Calculated properties

When the reaction MoO2Br2 → MoO2Br2* (in which the surface's N-H bond parts) on AlN(0001) with three NH2 and one NH3 per four surface Al atoms (1.00 nm² supercell) is calculated with r2SCAN+rVV10 (remark: this method missed its lab check on barriers; includes a surface proton's move; the polar slab has an unscreened field), the energy barrier with respect to the adsorbed state is 0.79 eV.